DFT results

In4SbPBi2 (space group I-4), +1% biaxial strain in the (001) plane | DFT-r2SCAN | energy relative to the unstrained cell 1.238 meV/atom | mean in-plane stress, positive in tension 0.576 GPa
In3Al3P5Sb (space group P3m1) | optB86b-vdW | density of states within about 0.4 eV of the Fermi level 0.092 states/eV per atom
BaZrN2 (space group P4/nmm) | DFT-PBEsol (remark: without LO-TO splitting) | highest zone-center phonon 706 cm⁻¹
La3Y3In2GaGe3 (space group C2) | DFT-PBEsol | formation energy -0.7 eV per atom